Relaxed structures from a DFT study of the gas-phase ligand exchange RhHCl2 + SiH4 → RhH2Cl + SiH3Cl

They can include metastable forms and fragments. Learned potentials proposed many of the starting structures.

The reactants' complex (2 Cl, 5 H, 1 Rh and 1 Si atoms, triplet), relaxed in ωB97X-D3(BJ):
9
pbc="F F F"
Rh -0.547 -0.45 1.042
Cl 0.735 0.754 2.43
Cl -2.188 -1.498 -0.066
H -0.356 -1.673 1.922
Si 0.481 0.603 -1.103
H 1.664 1.483 -1.066
H 0.829 -0.691 -0.351
H 0.042 0.236 -2.463
H -0.66 1.235 -0.345
